Computed values

We ran PBE+D3(BJ) on monoclinic InGa₅N₆ (space group Cm, no. 8) (uniaxial strain ∥ [100]: +2%) and found that its directional harmonic mean hole mass ⟨1/mh*⟩⁻¹ is 0.374 m₀.